First-principles data

1. O12 Re1 W3 in Cm: PBEsol formation energy -2.06 eV/atom
2. PbSrAsBr in R3m: rev-vdW-DF2 volume 32.3 Å³/atom
3. Nb6Mo5Ti in Immm: PBEsol formation energy -0.10 eV/atom
4. Ca2ZnS3 in P-3m1: MN15-L mean electron effective mass 0.46 m_e
5. C6H18N8O6S2 in P-1, (001)-plane biaxial strain: -3.6%, cell clamped out of plane: HSE06+D3 calculated band gap 4.15 eV
6. Mg2Cd8S6TeSe3 in Pm, at 2 GPa: PBEsol mean electron effective mass 0.12 m_e
7. Al1 Ba2 Ga1 in R3m: PET-OMat-S (machine-learned potential) (remark: without LO-TO splitting) highest zone-center phonon frequency 264 cm-1
8. NaIn4I5 in R-3m, +2.4% biaxial strain in the (0001) plane: PBEsol calculated band gap 1.14 eV
9. ScInAl2N4 in P4/mmm: SCAN calculated band gap 2.09 eV
10. Ir1 Sn8 in P-62m: HSE06 calculated band gap 0.00 eV
11. Ti3Ag3Au in Cmmm, -2.4% biaxial strain in the (010) plane: PBEsol calculated band gap 0.00 eV
12. Ba2 Mo2 N1 O5 in P4/mmm: PBEsol bulk modulus 198 GPa